Calculated properties

Within r²SCAN+U, K₅NiSi₂O₈ [Cc, #9] is found to have a density of 2.65 g/cm³ and an energy above competing phases of 66 meV/atom.
Within r²SCAN+rVV10, Al₂Si₃O₈(OH)₂·H₂O [P1, #1] is found to have a density of 2.67 g/cm³, an energy above competing phases of 45 meV/atom and a cohesive energy of 5.64 eV/atom.
In the lab, PbI2 (P-3m1) shows a density of 6.16 g/cm³ (specific gravity) and a cohesive energy of 2.02 eV per atom (heats of formation). Within r²SCAN+rVV10, PbI₂ [I-42d, #122] is found to have a density of 5.16 g/cm³, an energy above competing phases of 222 meV/atom and a cohesive energy of 2.51 eV/atom.
Sr3Mn5As4Se2 [Cm] was studied in r²SCAN+rVV10, where its density equals 4.82 g/cm³ and its cohesive energy equals 3.97 eV/atom.